## SrAg8Zn4 in I4/mmm
r²SCAN results
field gradient Vzz (Sr): 0.91 ×10²¹ V/m²
field gradient's asymmetry (Sr): 0.00
quadrupole coupling size (Sr): 6.71 MHz
highest NQR line (Sr): 1.12 MHz
field gradient Vzz (Zn): -2.16 ×10²¹ V/m²
field gradient's asymmetry (Zn): 0.61

## C2HCl5 in P21/c
r²SCAN+rVV10 results
field gradient Vzz (H): 2.60 ×10²¹ V/m²
field gradient's asymmetry (H): 0.00
quadrupole coupling size (H): 0.180 MHz
highest NQR line (H): 0.135 MHz

## Ni12ZnGa3 in P4/mmm
r²SCAN results
field gradient Vzz (Zn): 0.34 ×10²¹ V/m²
field gradient's asymmetry (Zn): 0.00
quadrupole coupling size (Zn): 1.00 MHz
highest NQR line (Zn): 0.300 MHz

## ZrTeS in R3m, #160
r²SCAN+rVV10 results
field gradient Vzz (Zr): -0.30 ×10²¹ V/m²
field gradient's asymmetry (Zr): 0.00
quadrupole coupling size (Zr): 1.26 MHz
highest NQR line (Zr): 0.378 MHz
field gradient Vzz (Te): -9.74 ×10²¹ V/m²
field gradient's asymmetry (Te): 0.00

## rubidium tin chloride (RbSn3Cl7) in C2/m, #12
r²SCAN+rVV10 results
field gradient Vzz (Rb): -5.02 ×10²¹ V/m²
field gradient's asymmetry (Rb): 0.22
quadrupole coupling size (Rb): 16.2 MHz
highest NQR line (Rb): 8.17 MHz

## MoNi2Pd intermetallic in P4/mmm, #123
r²SCAN results
field gradient Vzz (Mo): 2.14 ×10²¹ V/m²
field gradient's asymmetry (Mo): 0.00
quadrupole coupling size (Mo): 1.14 MHz
highest NQR line (Mo): 0.341 MHz
field gradient Vzz (Ni): 0.41 ×10²¹ V/m²
field gradient's asymmetry (Ni): 0.00

## V2W5 intermetallic in C2/m, #12
r²SCAN results
field gradient Vzz (V): 0.24 ×10²¹ V/m²
field gradient's asymmetry (V): 0.19
quadrupole coupling size (V): 0.307 MHz
highest NQR line (V): 0.065 MHz

## manganese zirconium sulfide (Mn2ZrS4) in P4122, #91
r²SCAN results
field gradient Vzz (Zr): 0.64 ×10²¹ V/m²
field gradient's asymmetry (Zr): 0.95
quadrupole coupling size (Zr): 2.73 MHz
highest NQR line (Zr): 0.728 MHz